formula & case & theory & remark & result \\
\hline
Ru(0001) (clean surface) & reaction Hf(NEtMe)4 → Hf(NEtMe)3* + NEtMe* (Hf(NEtMe)4 = tetrakis(ethylmethylamido)hafnium) at a full inhibitor layer of butanethiol (bound by BuSH → C4H9S* + ½ H2; 5.7 per nm²), less one molecule per cell,, lateral cell area: 1.57 nm² & optB88-vdW//r²SCAN+rVV10 & not checked against measurements; from a constrained structure, not a true saddle & apparent barrier (transition state vs. separated reactants) 4.23 eV; ΔE‡ (from the adsorbed state) 5.24 eV; transition-state destabilization by the inhibitor (positive if raised), inhibited minus uninhibited surface at their respective best sites 6.54 eV \\
amorphous SiO$_2$ with 4.1 OH per 100 Å² of surface & reaction O-[C4H12NSi]* + Hf(NMe2)4 → O-Hf(NMe2)3* + [C4H12NSi]NMe2 (Hf(NMe2)4 = tetrakis(dimethylamido)hafnium) at a full inhibitor layer of bis(dimethylamino)dimethylsilane (bound by SiMe2(NMe2)2 + H* → SiC4H12N* + C2H7N; 2.1 per nm²), lateral cell area: 1.45 nm² & r²SCAN+rVV10 & not checked against measurements; one patch of a glass that a learned potential made; the slab has a lower form & apparent barrier (transition state vs. separated reactants) 1.16 eV; ΔE‡ (from the adsorbed state) 1.88 eV; reaction energy to the adsorbed products, relative to the separated reactants -0.10 eV; reaction energy between isolated reactants and isolated products -0.35 eV \\
W(110) (clean surface) & reaction MoF6 → MoF5* + F* at a full inhibitor layer of butanethiol (bound by BuSH → C4H9* + S* + ½ H2; 2.7 per nm²), less one molecule per cell,, lateral cell area: 1.48 nm² & r²SCAN+rVV10 & not checked against measurements; from a constrained structure, not a true saddle & apparent barrier (transition state vs. separated reactants) -3.64 eV; transition-state destabilization by the inhibitor (positive if raised), inhibited minus uninhibited surface at their respective best sites -0.40 eV \\
a-Si$_3$N$_4$ slab terminated by NH$_2$ (4.3 nm⁻²) and NH (4.3 nm⁻²) & reaction [C2H3O2]* + HfCl4 → Cl* + [C2H3O2]HfCl3 at a full inhibitor layer of acetic acid (bound by AcOH + NH2* → C2H3O2* + NH3; 4.3 per nm²), less one molecule per cell,, lateral cell area: 1.16 nm² & optB88-vdW//r²SCAN+rVV10 & not checked against measurements; its edge-sharing tetrahedra may be unusually reactive; one patch of a glass that a learned potential made; the slab has a lower form & apparent barrier (transition state vs. separated reactants) 0.25 eV; ΔE‡ (from the adsorbed state) 2.31 eV; reaction energy to the adsorbed products, relative to the separated reactants -1.25 eV; reaction energy between isolated reactants and isolated products 0.10 eV \\